DFT results

1. aqueous species Zn(C6H4O2)2²⁻, distorted tetrahedral, singlet, ligand bound by 4 phenolic O; ligand, in any protonation state: catecholate: B3LYP-D4/C-PCM with no outer waters highest harmonic wavenumber 3181 cm-1